formula; space group; case; method; remark; result
rhombohedral ordered Ge0.125Si0.875; #160; -; GFN1-xTB (tight binding); -; calculated minimum direct energy gap 0.985 eV
orthorhombic VW3; #65; -; DFT-PBEsol; -; B0 290 GPa
trigonal ordered CdS0.5Se0.5; #156; -; PBE0@PBE; -; calculated band gap 2.22 eV
monoclinic InGaAlAs3; #8; -0.5% uniaxial deformation along [001]; HSE06@PBE; -; calculated band gap 1.31 eV
trigonal ordered HfS1.5Te0.5; #156; -; DFT-PBEsol; -; DOS within ~0.2 eV of EF 0.221 states/eV per atom
monoclinic ordered GeS0.25Se0.5Te0.25; #6; -1% uniaxial deformation along [100]; rev-vdW-DF2; -; "strain energy per atom 0.209 meV/atom; σ (uniaxial, tension positive) -0.216 GPa"
rhombohedral ordered In0.5Al0.5As0.5Sb0.5; #160; shear strain of +6.75% between the [0001] and [11-20] directions; DFT-PBE; doubtful; DOS within ~0.2 eV of EF 0.037 states/eV per atom
TiSSe; P-3m1; -1% uniaxial strain along [1-100]; GFN1-xTB (tight binding); doubtful: it relaxed to a cell whose proportions differ from the given one's by over 8%; "DOS within ~0.2 eV of EF 0.587 states/eV per atom; strain energy per atom 0.313 meV/atom; σ (uniaxial, tension positive) -0.877 GPa"